Compound, Symmetry, Case, Theory, Remark, Result
diamond (C), -, "Cl on a lattice site (ClC), charge +1, spin 1, about C2v symmetry, nucleus: C with 4 C at 1.52 to 1.54 Å, 3.65 Å from the atom with the most spin, mean of 4 alike", PBEsol on HSE06 geometries, -, A_iso(¹³C) 7.99 MHz; dipolar ¹³C hyperfine coupling constant T (A∥ = a_iso + 2T) 0.74 MHz; N↑ − N↓ in the atom's Voronoi cell 0.012 electrons
4H-SiC, #186, "As–N defect pair (As_Si–Nᵢ), 4H polytype, charge +1, spin 1/2, on the quasi-cubic site of Si, about C1 symmetry, nucleus: C with 3 Si at 1.87 to 1.92 Å and 1 As at 1.89 Å, 2.84 Å from the atom with the most spin", DD-PBE0 on HSE06 geometries, -, A_iso(¹³C) 13.1 MHz; dipolar ¹³C hyperfine coupling constant T (A∥ = a_iso + 2T) 3.03 MHz; N↑ − N↓ in the atom's Voronoi cell 0.026 electrons
Si, -, "C–N defect pair (C_Si–Nᵢ), charge 0, spin 1/2, about C1 symmetry, nucleus: C with 4 Si at 1.91 to 2.01 Å, part of the defect, 1.91 Å from the atom with the most spin", HSE06 hybrid DFT, -, A_iso(¹³C) 31.7 MHz; dipolar ¹³C hyperfine coupling constant T (A∥ = a_iso + 2T) 2.51 MHz; N↑ − N↓ in the atom's Voronoi cell 0.034 electrons; s contribution to the site's PAW-sphere spin magnetisation 0.004 electrons; net p-electron spin within the atom's projector augmented-wave sphere 0.009 electrons
HfZrO₄, #7, "C–vacancy defect pair (CO–VO), polar orthorhombic phase, Hf and Zr in alternate (001) planes, charge +1, spin 1/2, on the O site with 2 Hf and 2 Zr at a mean 2.19 Å and the O site with 2 Hf and 2 Zr at a mean 2.19 Å, about C1 symmetry, nucleus: C with 2 Hf at 2.15 to 2.19 Å and 2 Zr at 2.32 to 2.45 Å, part of the defect and with the most spin", HSE06 hybrid DFT, this charge is never the stable one, A_iso(¹³C) 37.9 MHz; dipolar ¹³C hyperfine coupling constant T (A∥ = a_iso + 2T) 57.2 MHz; N↑ − N↓ in the atom's Voronoi cell 0.690 electrons; s contribution to the site's PAW-sphere spin magnetisation 0.017 electrons; net p-electron spin within the atom's projector augmented-wave sphere 0.334 electrons